Computed values

Crystal & Case & Functional & Remark & TS imaginary frequency (lower bound) [1/cm] \\
\hline
bare (100)-oriented MgO substrate & etch step SOCl2(g) → Cl (on 1 Mg) + SOCl (on 2 Mg and 1 O), with the surface's Mg-O parted (SOCl2 breaking its S-Cl bond), cell area 1.41 nm² & r2SCAN+rVV10 & so low a frequency is only rough & 99 \\
(101)-oriented alpha-cristobalite SiO$_2$ with a silanol number of 4.9 OH/nm2 (all single silanols) & reaction O-AlMe(OH)* + H2O → O-Al(OH)2* + CH4 (co-reactant's ligand exchange; following O-H* + AlMe3 → O-AlMe2* + CH4 and then O-AlMe2* + H2O → O-AlMe(OH)* + CH4; the grafted Al is bonded to one O and one OH of the surface), cell area 1.63 nm² & r2SCAN+rVV10 & - & 1052 \\